{"formula": "rhombohedral ordered In₀.₅Ga₀.₅Se", "sg": "R3m, rhombohedral", "xc": "PBE+D3(BJ)", "single-crystal elastic constant C13 [GPa]": 12.56, "single-crystal elastic constant C33 [GPa]": 35.71, "single-crystal elastic constant C44 [GPa]": 10.48}
{"formula": "In2SeS", "sg": "P-6m2", "xc": "PBE+D3(BJ)", "single-crystal elastic constant C13 [GPa]": 13.66, "single-crystal elastic constant C33 [GPa]": 37.58, "single-crystal elastic constant C44 [GPa]": 11.52}
{"formula": "trigonal TiWN", "sg": "P3m1, trigonal", "xc": "DFT (PBE)", "single-crystal elastic constant C13 [GPa]": 181.1, "single-crystal elastic constant C33 [GPa]": 440.0, "single-crystal elastic constant C44 [GPa]": 117.7}